Calculated properties

Within Stillinger-Weber (force field), zinc-blende ZnSe (F-43m) (+1% biaxial strain in the (110) plane) is found to have an energy relative to the unstrained cell of 1.501 meV/atom and a mean in-plane stress, positive in tension of 1.057 GPa.